DFT results

In$_{0.6875}$Ga$_{0.3125}$As$_{0.4375}$P$_{0.5625}$/In$_{0.625}$Ga$_{0.375}$As$_{0.8125}$P$_{0.1875}$ heterojunction grown on InP(001) by HSE06 + SOC -> CBO (In$_{0.625}$Ga$_{0.375}$As$_{0.8125}$P$_{0.1875}$ − In$_{0.6875}$Ga$_{0.3125}$As$_{0.4375}$P$_{0.5625}$) -0.149 eV, VBO (In$_{0.6875}$Ga$_{0.3125}$As$_{0.4375}$P$_{0.5625}$ − In$_{0.625}$Ga$_{0.375}$As$_{0.8125}$P$_{0.1875}$) -0.120 eV, computed bandgap of In$_{0.6875}$Ga$_{0.3125}$As$_{0.4375}$P$_{0.5625}$ 0.994 eV, computed bandgap of In$_{0.625}$Ga$_{0.375}$As$_{0.8125}$P$_{0.1875}$ 0.725 eV
Ge/Zn0.875Mg0.125Se on Ge(110) by HSE06 + SOC (remark: this method failed a lab check: barrier for electrons) -> CBO (Zn$_{0.875}$Mg$_{0.125}$Se − Ge) 0.0599 eV
In$_{0.5625}$Al$_{0.125}$Ga$_{0.3125}$As/InAs$_{0.625}$P$_{0.375}$ heterojunction grown on InP(001) by HSE06 + SOC -> CBO (InAs$_{0.625}$P$_{0.375}$ − In$_{0.5625}$Al$_{0.125}$Ga$_{0.3125}$As) -0.0638 eV, VBO (In$_{0.5625}$Al$_{0.125}$Ga$_{0.3125}$As − InAs$_{0.625}$P$_{0.375}$) -0.00974 eV, computed bandgap of In$_{0.5625}$Al$_{0.125}$Ga$_{0.3125}$As 0.771 eV, computed bandgap of InAs$_{0.625}$P$_{0.375}$ 0.697 eV
InSb/InAs0.4375Sb0.5625 on InAs0.5Sb0.5(001) by HSE06 + SOC (remark: a layer has next to no gap) -> CBO (InAs$_{0.4375}$Sb$_{0.5625}$ − InSb) -0.418 eV, VBO (InSb − InAs$_{0.4375}$Sb$_{0.5625}$) 0.319 eV, computed bandgap of InSb 0.117 eV, computed bandgap of InAs$_{0.4375}$Sb$_{0.5625}$ 0.0178 eV
In0.125Ga0.875As/In0.625Al0.375P on GaAs(001) by HSE06 + SOC -> CBO (In$_{0.625}$Al$_{0.375}$P − In$_{0.125}$Ga$_{0.875}$As) 0.432 eV, VBO (In$_{0.125}$Ga$_{0.875}$As − In$_{0.625}$Al$_{0.375}$P) 0.664 eV, computed bandgap of In$_{0.125}$Ga$_{0.875}$As 1.09 eV, computed bandgap of In$_{0.625}$Al$_{0.375}$P 2.19 eV
Si0.90625Sn0.09375/Si0.1875Ge0.8125 on Ge(001) by HSE06 + SOC -> CBO (Si$_{0.1875}$Ge$_{0.8125}$ − Si$_{0.90625}$Sn$_{0.09375}$) 0.572 eV, VBO (Si$_{0.90625}$Sn$_{0.09375}$ − Si$_{0.1875}$Ge$_{0.8125}$) -0.309 eV, computed bandgap of Si$_{0.1875}$Ge$_{0.8125}$ 0.824 eV
KTaO$_{3}$/PbZrO$_{3}$ heterojunction grown on NdScO$_{3}$(001) by a dielectric-dependent hybrid + SOC (remark: this method failed a lab check: barrier for electrons) -> CBO (PbZrO$_{3}$ − KTaO$_{3}$) 0.547 eV
CdTe/MgTe heterojunction grown on CdTe(110) by HSE06 + SOC -> CBO (MgTe − CdTe) 0.954 eV, VBO (CdTe − MgTe) 0.671 eV, computed bandgap of CdTe 1.27 eV, computed bandgap of MgTe 2.89 eV
Si$_{0.65625}$Ge$_{0.34375}$/Si heterojunction grown on Si(110) by HSE06 + SOC -> CBO (Si − Si$_{0.65625}$Ge$_{0.34375}$) -0.0842 eV, VBO (Si$_{0.65625}$Ge$_{0.34375}$ − Si) 0.376 eV, computed bandgap of Si$_{0.65625}$Ge$_{0.34375}$ 0.831 eV, computed bandgap of Si 1.12 eV
InAs/Al$_{0.5625}$Ga$_{0.4375}$As$_{0.3125}$Sb$_{0.6875}$ heterojunction grown on InAs(001) by HSE06 + SOC -> CBO (Al$_{0.5625}$Ga$_{0.4375}$As$_{0.3125}$Sb$_{0.6875}$ − InAs) 1.07 eV, VBO (InAs − Al$_{0.5625}$Ga$_{0.4375}$As$_{0.3125}$Sb$_{0.6875}$) -0.273 eV, computed bandgap of InAs 0.300 eV, computed bandgap of Al$_{0.5625}$Ga$_{0.4375}$As$_{0.3125}$Sb$_{0.6875}$ 1.09 eV
Si$_{0.875}$Sn$_{0.125}$/Si$_{0.40625}$Ge$_{0.59375}$ heterojunction grown on Si$_{0.25}$Ge$_{0.75}$(001) by HSE06 + SOC -> CBO (Si$_{0.40625}$Ge$_{0.59375}$ − Si$_{0.875}$Sn$_{0.125}$) 0.242 eV, VBO (Si$_{0.875}$Sn$_{0.125}$ − Si$_{0.40625}$Ge$_{0.59375}$) -0.151 eV, computed bandgap of Si$_{0.40625}$Ge$_{0.59375}$ 0.860 eV
GaSb/AlAs$_{0.0625}$Sb$_{0.9375}$ heterojunction grown on AlP$_{0.0625}$Sb$_{0.9375}$(001) by HSE06 + SOC -> CBO (AlAs$_{0.0625}$Sb$_{0.9375}$ − GaSb) 0.449 eV, VBO (GaSb − AlAs$_{0.0625}$Sb$_{0.9375}$) 0.503 eV, computed bandgap of GaSb 0.568 eV, computed bandgap of AlAs$_{0.0625}$Sb$_{0.9375}$ 1.52 eV
In$_{0.875}$Al$_{0.125}$As/GaSb heterojunction grown on GaSb(001) by HSE06 + SOC -> CBO (GaSb − In$_{0.875}$Al$_{0.125}$As) 0.726 eV, VBO (In$_{0.875}$Al$_{0.125}$As − GaSb) -0.585 eV, computed bandgap of In$_{0.875}$Al$_{0.125}$As 0.448 eV, computed bandgap of GaSb 0.589 eV
Si$_{0.46875}$Ge$_{0.53125}$/Si$_{0.59375}$Ge$_{0.40625}$ heterojunction grown on Si(001) by HSE06 + SOC -> CBO (Si$_{0.59375}$Ge$_{0.40625}$ − Si$_{0.46875}$Ge$_{0.53125}$) -0.0522 eV, VBO (Si$_{0.46875}$Ge$_{0.53125}$ − Si$_{0.59375}$Ge$_{0.40625}$) 0.125 eV, computed bandgap of Si$_{0.46875}$Ge$_{0.53125}$ 0.758 eV, computed bandgap of Si$_{0.59375}$Ge$_{0.40625}$ 0.831 eV
β-In$_{0.25}$Ga$_{1.75}$O$_{3}$/β-Al$_{1.25}$In$_{0.5}$Ga$_{0.25}$O$_{3}$ heterojunction grown on β-In$_{0.25}$Ga$_{1.75}$O$_{3}$(010) by a dielectric-dependent hybrid + SOC -> CBO (β-Al$_{1.25}$In$_{0.5}$Ga$_{0.25}$O$_{3}$ − β-In$_{0.25}$Ga$_{1.75}$O$_{3}$) 0.653 eV, computed bandgap of β-In$_{0.25}$Ga$_{1.75}$O$_{3}$ 4.75 eV, computed bandgap of β-Al$_{1.25}$In$_{0.5}$Ga$_{0.25}$O$_{3}$ 5.50 eV
Ba$_{0.5}$Sr$_{0.5}$Sn$_{0.25}$Ge$_{0.75}$O$_{3}$/Ba$_{0.5}$Sr$_{0.5}$Sn$_{0.25}$Ti$_{0.75}$O$_{3}$ heterojunction grown on Ba$_{0.5}$Sr$_{0.5}$Sn$_{0.25}$Ge$_{0.75}$O$_{3}$(001) by a dielectric-dependent hybrid + SOC (remark: this method failed a lab check: barrier for electrons) -> CBO (Ba$_{0.5}$Sr$_{0.5}$Sn$_{0.25}$Ti$_{0.75}$O$_{3}$ − Ba$_{0.5}$Sr$_{0.5}$Sn$_{0.25}$Ge$_{0.75}$O$_{3}$) 1.36 eV
GaAs$_{0.375}$Sb$_{0.625}$/In$_{0.4375}$Al$_{0.25}$Ga$_{0.3125}$As$_{0.4375}$Sb$_{0.5625}$ heterojunction grown on InP(001) by HSE06 + SOC -> CBO (In$_{0.4375}$Al$_{0.25}$Ga$_{0.3125}$As$_{0.4375}$Sb$_{0.5625}$ − GaAs$_{0.375}$Sb$_{0.625}$) 0.0415 eV, VBO (GaAs$_{0.375}$Sb$_{0.625}$ − In$_{0.4375}$Al$_{0.25}$Ga$_{0.3125}$As$_{0.4375}$Sb$_{0.5625}$) -0.00460 eV, computed bandgap of GaAs$_{0.375}$Sb$_{0.625}$ 0.648 eV, computed bandgap of In$_{0.4375}$Al$_{0.25}$Ga$_{0.3125}$As$_{0.4375}$Sb$_{0.5625}$ 0.685 eV
In$_{0.3125}$Ga$_{0.6875}$As/In$_{0.5625}$Al$_{0.0625}$Ga$_{0.375}$As heterojunction grown on InP(001) by HSE06 + SOC -> CBO (In$_{0.5625}$Al$_{0.0625}$Ga$_{0.375}$As − In$_{0.3125}$Ga$_{0.6875}$As) 0.00950 eV, VBO (In$_{0.3125}$Ga$_{0.6875}$As − In$_{0.5625}$Al$_{0.0625}$Ga$_{0.375}$As) 0.0929 eV, computed bandgap of In$_{0.3125}$Ga$_{0.6875}$As 0.589 eV, computed bandgap of In$_{0.5625}$Al$_{0.0625}$Ga$_{0.375}$As 0.691 eV
In$_{0.8125}$Al$_{0.1875}$Sb/In$_{0.625}$Al$_{0.375}$Sb heterojunction grown on InSb(001) by HSE06 + SOC -> CBO (In$_{0.625}$Al$_{0.375}$Sb − In$_{0.8125}$Al$_{0.1875}$Sb) 0.192 eV, VBO (In$_{0.8125}$Al$_{0.1875}$Sb − In$_{0.625}$Al$_{0.375}$Sb) 0.0275 eV, computed bandgap of In$_{0.8125}$Al$_{0.1875}$Sb 0.309 eV, computed bandgap of In$_{0.625}$Al$_{0.375}$Sb 0.528 eV
Al0.875Ga0.125P0.5Sb0.5/Al0.9375Ga0.0625As on Al0.875Ga0.125P0.5Sb0.5(001) by HSE06 + SOC -> CBO (Al$_{0.9375}$Ga$_{0.0625}$As − Al$_{0.875}$Ga$_{0.125}$P$_{0.5}$Sb$_{0.5}$) -0.0344 eV, VBO (Al$_{0.875}$Ga$_{0.125}$P$_{0.5}$Sb$_{0.5}$ − Al$_{0.9375}$Ga$_{0.0625}$As) 0.331 eV, computed bandgap of Al$_{0.875}$Ga$_{0.125}$P$_{0.5}$Sb$_{0.5}$ 1.46 eV, computed bandgap of Al$_{0.9375}$Ga$_{0.0625}$As 1.75 eV
AlAs$_{0.4375}$Sb$_{0.5625}$/InP heterojunction grown on In$_{0.5}$Al$_{0.5}$As(001) by HSE06 + SOC -> CBO (InP − AlAs$_{0.4375}$Sb$_{0.5625}$) -0.592 eV, VBO (AlAs$_{0.4375}$Sb$_{0.5625}$ − InP) 0.517 eV, computed bandgap of AlAs$_{0.4375}$Sb$_{0.5625}$ 1.46 eV, computed bandgap of InP 1.39 eV
Mg0.1875Cd0.0625Zn0.75O/Mg0.3125Cd0.0625Zn0.625O on In0.3125Ga0.6875N(0001) by HSE06 + SOC -> CBO (Mg$_{0.3125}$Cd$_{0.0625}$Zn$_{0.625}$O − Mg$_{0.1875}$Cd$_{0.0625}$Zn$_{0.75}$O) 0.181 eV, computed bandgap of Mg$_{0.1875}$Cd$_{0.0625}$Zn$_{0.75}$O 2.73 eV, computed bandgap of Mg$_{0.3125}$Cd$_{0.0625}$Zn$_{0.625}$O 2.90 eV
GaAs$_{0.875}$P$_{0.125}$/AlAs$_{0.75}$P$_{0.25}$ heterojunction grown on GaAs(001) by HSE06 + SOC -> CBO (AlAs$_{0.75}$P$_{0.25}$ − GaAs$_{0.875}$P$_{0.125}$) -0.102 eV, VBO (GaAs$_{0.875}$P$_{0.125}$ − AlAs$_{0.75}$P$_{0.25}$) 0.642 eV, computed bandgap of GaAs$_{0.875}$P$_{0.125}$ 1.40 eV, computed bandgap of AlAs$_{0.75}$P$_{0.25}$ 1.94 eV
β-In$_{0.5}$Ga$_{1.5}$O$_{3}$/β-In$_{0.25}$Ga$_{1.75}$O$_{3}$ heterojunction grown on β-In$_{0.25}$Ga$_{1.75}$O$_{3}$(001) by a dielectric-dependent hybrid + SOC -> CBO (β-In$_{0.25}$Ga$_{1.75}$O$_{3}$ − β-In$_{0.5}$Ga$_{1.5}$O$_{3}$) 0.127 eV, computed bandgap of β-In$_{0.5}$Ga$_{1.5}$O$_{3}$ 4.56 eV, computed bandgap of β-In$_{0.25}$Ga$_{1.75}$O$_{3}$ 4.74 eV
SrSnO₃/BiAl₀.₂₅Sc₀.₇₅O₃ on a (001) AgNbO₃ substrate by a dielectric-dependent hybrid + SOC (remark: this method failed a lab check: barrier for electrons) -> CBO (BiAl$_{0.25}$Sc$_{0.75}$O$_{3}$ − SrSnO$_{3}$) 0.474 eV
Zn0.5Mg0.5Se0.75Te0.25/Zn0.5Mg0.5Se on Zn0.5Mg0.5Se(001) by HSE06 + SOC -> CBO (Zn$_{0.5}$Mg$_{0.5}$Se − Zn$_{0.5}$Mg$_{0.5}$Se$_{0.75}$Te$_{0.25}$) -0.0624 eV, VBO (Zn$_{0.5}$Mg$_{0.5}$Se$_{0.75}$Te$_{0.25}$ − Zn$_{0.5}$Mg$_{0.5}$Se) 0.540 eV, computed bandgap of Zn$_{0.5}$Mg$_{0.5}$Se$_{0.75}$Te$_{0.25}$ 2.39 eV, computed bandgap of Zn$_{0.5}$Mg$_{0.5}$Se 2.86 eV
Al$_{0.0625}$Ga$_{0.9375}$N/Al$_{0.6875}$Ga$_{0.3125}$N heterojunction grown on Al$_{0.6875}$Ga$_{0.3125}$N(10$\bar{1}$0) by HSE06 + SOC -> CBO (Al$_{0.6875}$Ga$_{0.3125}$N − Al$_{0.0625}$Ga$_{0.9375}$N) 0.679 eV, computed bandgap of Al$_{0.0625}$Ga$_{0.9375}$N 3.54 eV, computed bandgap of Al$_{0.6875}$Ga$_{0.3125}$N 4.77 eV
Ge/Si$_{0.3125}$Ge$_{0.6875}$ heterojunction grown on Ge(001) by HSE06 + SOC -> CBO (Si$_{0.3125}$Ge$_{0.6875}$ − Ge) -0.151 eV, VBO (Ge − Si$_{0.3125}$Ge$_{0.6875}$) 0.189 eV, computed bandgap of Ge 0.716 eV, computed bandgap of Si$_{0.3125}$Ge$_{0.6875}$ 0.753 eV
MgSe/Zn$_{0.375}$Cd$_{0.625}$Se heterojunction grown on MgSe(001) by HSE06 + SOC -> CBO (Zn$_{0.375}$Cd$_{0.625}$Se − MgSe) -1.05 eV, VBO (MgSe − Zn$_{0.375}$Cd$_{0.625}$Se) -0.842 eV, computed bandgap of MgSe 3.52 eV, computed bandgap of Zn$_{0.375}$Cd$_{0.625}$Se 1.63 eV
In$_{0.6875}$Al$_{0.3125}$As/In$_{0.9375}$Al$_{0.0625}$As$_{0.5}$P$_{0.5}$ heterojunction grown on In$_{0.75}$Al$_{0.25}$As(001) by HSE06 + SOC -> CBO (In$_{0.9375}$Al$_{0.0625}$As$_{0.5}$P$_{0.5}$ − In$_{0.6875}$Al$_{0.3125}$As) -0.101 eV, VBO (In$_{0.6875}$Al$_{0.3125}$As − In$_{0.9375}$Al$_{0.0625}$As$_{0.5}$P$_{0.5}$) 0.0854 eV, computed bandgap of In$_{0.6875}$Al$_{0.3125}$As 0.938 eV, computed bandgap of In$_{0.9375}$Al$_{0.0625}$As$_{0.5}$P$_{0.5}$ 0.922 eV
SrHfO$_{3}$/SrZrO$_{3}$ heterojunction grown on BaSn$_{0.5}$Ti$_{0.5}$O$_{3}$(001) by a dielectric-dependent hybrid + SOC (remark: this method failed a lab check: barrier for electrons) -> CBO (SrZrO$_{3}$ − SrHfO$_{3}$) -0.530 eV
Ge/Al$_{0.25}$Ga$_{0.75}$P$_{0.75}$Sb$_{0.25}$ heterojunction grown on Ge(110) by HSE06 + SOC (remark: this method failed a lab check: barrier for electrons) -> CBO (Al$_{0.25}$Ga$_{0.75}$P$_{0.75}$Sb$_{0.25}$ − Ge) 0.260 eV